DFT results

According to DD-PBE0 on HSE06 geometries, an As atom occupying a Si lattice site in α-quartz O2Si (space group P3221) (charge 0, spin 1/2, about C2 symmetry, nucleus: Si with 4 O at 1.61 to 1.63 Å, 3.13 Å from the atom with the most spin, mean of 2 alike) (remark: this charge is never the stable one; the isotropic part lacks core polarization) has an isotropic hyperfine interaction with the ²⁹Si nucleus of 0.94 MHz and an anisotropic part b of the silicon-29 hyperfine interaction (where A∥ = a + 2b) of 0.26 MHz.

According to PBEsol on HSE06 geometries, a complex of a Ti atom occupying a Si lattice site and a C vacancy in 4H-CSi (4H polytype, charge +1, spin 1/2, on the hexagonal site of C and the quasi-cubic site of Si, about Cs symmetry, nucleus: Si with 3 C at 1.85 to 1.88 Å, 3.0 Å from the atom with the most spin, mean of 2 alike) (remark: the isotropic part lacks core polarization) has an isotropic hyperfine interaction with the ²⁹Si nucleus of -24.4 MHz and an anisotropic part b of the silicon-29 hyperfine interaction (where A∥ = a + 2b) of -6.46 MHz.